* Bi1 Cu2 K4 Sb1 (Amm2), tin incorporated on the antimony sublattice, 1 in every 4 substituted: HSE (remark: doubtful: it includes the strain energy of another functional's geometry) substitution energy E$_{sub}$ 1.84 eV
* Al2 Nb1 Ni1 Ru2 (Amm2): r²SCAN electronic DOS in a window of about ±0.4 eV centered on the Fermi energy 0.523 states/eV per atom